Simulation summary

r2SCAN predicts that rhombohedral CaTlInPbBr$_{6}$ in R3 has a volume of 37.0 Å³/atom.

HSE12s gives a neutral strontium vacancy in trigonal Sr$_{2}$Au$_{3}$Ga$_{6}$ in P31m (33 atoms/cell) an electronic DOS in a window of about ±0.4 eV centered on the Fermi energy of 0.362 states/eV per atom.

PBEsol gives tetragonal FePd$_{4}$ in I4/m a volume of 14.1 Å³/atom.

SOGGA gives the (100) surface of Mg2Cd3S5 in I-4m2 (6.1 Å film) an IP of 5.78 eV.